WFe<sub>4</sub>Pt (F-43m), (100) surface plane, terminated by a half layer of Pt over 2 Fe by r2SCAN meta-GGA -> moment within spheres of topmost atoms (Fe) 3.00 μB, moment within spheres of topmost atoms (W) 0.96 μB
ZrTi<sub>2</sub>Al<sub>4</sub> (I4/mmm), (100) surface plane, terminated by 2 Al over ZrTi<sub>2</sub> by r2SCAN meta-GGA -> moment within spheres of topmost atoms (Ti) 0.56 μB